Computed values

DD-RSH-CAM predicts that a vanadium atom occupying a titanium lattice site in rhombohedral barium metatitanate has a V–O nearest-neighbour bond length for charge -3 of 2.13 Å and a V off-site displacement, q = -3 of 0.15 Å.
HSE06 predicts that a vanadium atom occupying a tellurium lattice site in α-tellurium(IV) oxide (P41212) has a V–O nearest-neighbour bond length for charge +1 of 1.62 Å, a V off-site displacement, q = +1 of 0.33 Å, a V–O nearest-neighbour bond length for charge 0 of 1.72 Å, a V off-site displacement, q = 0 of 0.39 Å, a V–O nearest-neighbour bond length for charge -1 of 1.79 Å and a V off-site displacement, q = -1 of 0.27 Å.
DD-RSH-CAM gives a vanadium atom occupying an aluminum lattice site in rhombohedral lanthanum aluminium oxide (R-3c) a V–O nearest-neighbour bond length for charge -1 of 2.04 Å and a V off-site displacement, q = -1 of 0.00 Å.